Simulation summary

(11-20)-oriented Cs₂PbF₆ surface (P-3m1, trigonal), t_film = 12.8 Å | hybrid DFT (HSE06) | computed lowest direct bandgap: 5.607 eV
Sb₆Se₂Te₇ (Cm, monoclinic) | mTASK | computed lowest direct bandgap: 0.585 eV